## C22H18O2 (space group P-1), at 2 GPa
HSE06+D3(BJ) results
remark: doubtful: the cell isn't fully relaxed
theoretical direct gap E_g,dir: 3.146 eV
harmonic mean of the directional hole effective masses: 3.500 m0

## orthorhombic C2H6Cl5TaTe (space group Cmc21, No. 36), pressurized to 4 GPa
HLE17 results
remark: doubtful
conduction-band effective mass: 4.47 m0

## rhombohedral Ti3VTe6 (space group R-3, No. 148)
DFT-PBEsol results
formation energy from the elements: -0.67 eV atom⁻¹

## tetragonal Sr2Au10AlGa (space group P-4m2, No. 115)
DFT-PBEsol results
formation energy from the elements: -0.46 eV atom⁻¹

## tetragonal Ba2TcSe4 (space group I4/mmm, No. 139), +2.4% (100) biaxial strain
DFT-r2SCAN results
cell volume per atom: 28.9 A^3/atom

## Co2AgCu (space group P4mm)
PBEsol+DMFT results
largest long-lived d-shell local moment in the paramagnetic state: 1.219 μ_B
max. d-shell μ_inst: 1.738 μ_B
quasiparticle mass enhancement 1/Z: 3.632

## triclinic C4H10Te (space group P1, No. 1)
rVV10 results
conduction-band effective mass: 0.78 m0

## Pd10SeS7 (space group P1)
DFT-r2SCAN results
density: 7.387 g/cm3
mean nearest-neighbour (NN) spacing: 2.348 Å
unit-cell parameter a: 4.475 Å
b-axis lattice constant: 6.493 Å
unit-cell parameter c: 10.83 Å
average distance from the Pd site to its 6 nearest neighbors: 2.516 Å

## tetragonal NaCu2InTiSe4 (space group P-42m, No. 111)
DFT-r2SCAN results
theoretical direct gap E_g,dir: 1.345 eV

## trigonal Mg2Zr4CN (space group P-3m1, No. 164)
r²SCAN-L results
electronic density of states near the Fermi level (within about 0.2 eV): 0.671 states/eV per atom

## In2SnF6 (space group Fm-3m)
DFT-PBEsol results
cell volume per atom: 17.5 A^3/atom

## ferrocene (C10H10Fe) (space group P21/c, No. 14), pressurized to 1 GPa
mBEEF results
theoretical VBM–CBM gap: 3.11 eV